DFT results

According to r²SCAN, ScHfCoRh in F-43m has an interband contribution to ε$_2$ at 0.5 eV of 53, an interband contribution to ε$_2$ at 0.75 eV of 23, an interband contribution to ε$_2$ at 1 eV of 19, an interband contribution to ε$_2$ at 1.25 eV of 16, an interband contribution to ε$_2$ at 1.5 eV of 14 and an interband contribution to ε$_2$ at 2 eV of 19.
At the r²SCAN level, SrCu$_6$As$_4$ in #139 shows an interband contribution to ε$_2$ at 0.5 eV of 41, an interband contribution to ε$_2$ at 0.75 eV of 25, an interband contribution to ε$_2$ at 1 eV of 16, an interband contribution to ε$_2$ at 1.25 eV of 14, an interband contribution to ε$_2$ at 1.5 eV of 16 and an interband contribution to ε$_2$ at 2 eV of 9.1.
At the r²SCAN level, ScZr$_2$Ru in #44 shows an interband contribution to ε$_2$ at 3 eV of 15 and an interband contribution to ε$_2$ at 5 eV of 10.
According to r²SCAN, Na3Pd3Cd2 in P-62m has an interband contribution to ε$_2$ at 3 eV of 6.3 and an interband contribution to ε$_2$ at 5 eV of 2.6.
At the r²SCAN level, Y$_3$Ag$_4$In$_2$ in #12 shows an interband contribution to ε$_2$ at 3 eV of 7.3 and an interband contribution to ε$_2$ at 5 eV of 7.5.
At the r2SCAN+rVV10 level, Sr$_2$GeSbAs in #11 shows an interband contribution to ε$_2$ at 0.5 eV of 6.9, an interband contribution to ε$_2$ at 0.75 eV of 4.8, an interband contribution to ε$_2$ at 1 eV of 11, an interband contribution to ε$_2$ at 1.25 eV of 4.9, an interband contribution to ε$_2$ at 1.5 eV of 5.9 and an interband contribution to ε$_2$ at 2 eV of 7.5.
At the r2SCAN+rVV10 level, BiSc$_5$Te$_4$ in #71 shows an interband contribution to ε$_2$ at 0.5 eV of 13, an interband contribution to ε$_2$ at 0.75 eV of 5.7, an interband contribution to ε$_2$ at 1 eV of 4.4, an interband contribution to ε$_2$ at 1.25 eV of 4.8, an interband contribution to ε$_2$ at 1.5 eV of 4.8 and an interband contribution to ε$_2$ at 2 eV of 5.7.
At the r²SCAN level, CaNiIr$_2$Al$_4$ in #166 shows an interband contribution to ε$_2$ at 0.5 eV of 57, an interband contribution to ε$_2$ at 0.75 eV of 32, an interband contribution to ε$_2$ at 1 eV of 19, an interband contribution to ε$_2$ at 1.25 eV of 21, an interband contribution to ε$_2$ at 1.5 eV of 22 and an interband contribution to ε$_2$ at 2 eV of 17.